Calculated properties

AM05 run on Hf3TaMn4 (space group P4/mmm) (remark: doubtful: the run may have ended in a false, metastable or unconverged electronic or spin state) finished: net spin moment = 0.00 Bohr magnetons per atom
DFT (PBEsol) run on Ru2CoPt4Al (space group P4/mmm) (remark: not the ground state) finished: net spin moment = 0.33 Bohr magnetons per atom
DFT (r2SCAN) run on orthorhombic Ir2CoMoZr2Si3 (space group Amm2, No. 38) finished: net spin moment = 0.17 Bohr magnetons per atom
hybrid DFT (HSE06) run on cubic Zn2Pu (space group Fd-3m, No. 227) finished: net spin moment = 1.90 Bohr magnetons per atom